First-principles data

## clean Mo(110) surface, surface Mo atom (bonded to 10 Mo, and to Ti of the adsorbate; level with the adsorbate-free surface's top heavy atom; one of 2 alike) beside the adsorbed product of the step Ti(NMe2)4 → Ti(NMe2)3* + NMe2*, at a coverage of 0.89/nm²
r2SCAN+rVV10 results
remark: the product may have lower forms
Mo-Mo bond length (min): 2.67 Å
longest Mo–Mo bond length: 3.20 Å
distance from surface Mo to the bonded Ti atom of the adsorbate: 2.72 Å